{"compound": "Sr2NiPoO6", "space_group": "C2/m", "method": "r2SCAN+U", "Ni 3d PDOS per atom integrated over occupied states": 8.2, "band center ε_3d − E_VBM of occupied Ni states [eV]": -2.77, "Po 6p PDOS per atom integrated over occupied states": 1.3, "band center ε_6p − E_VBM of occupied Po states [eV]": -5.12, "O 2p PDOS per atom integrated over occupied states": 5.1, "band center ε_2p − E_VBM of occupied O states [eV]": -2.24}